Calculated properties

Q: What does HSE06 on r2SCAN+rVV10 geometries give for a free-standing (110) slab of tetragonal (P42/nmc) HfO₂ with 4 cation layers (indices referred to a 3.6 × 3.6 × 5.2 Å cell, in-plane lattice parameters optimized, as-cut areas used, clean surfaces, symmetry-constrained) (remark: not checked against measurements; keeps its phase only while its symmetry is held; the k-mesh can miss a band edge)?
A: The EA (bulk band edge, mean of both faces) is 2.94 eV.

Task: estimate the r2SCAN+rVV10 result for a freestanding (101)-oriented ZrO₂ thin film 6 cation layers thick, cut from the ferroelectric orthorhombic Pca2_1 phase (bulk polarization along c, pristine surfaces) (remark: not checked against measurements; it may have no barrier to the lower form; only metastable; the k-mesh can miss a band edge).
Answer: electron affinity from the bulk CBM at the positive polar surface 1.44 eV and EA (bulk band edge, negative polar face) 2.93 eV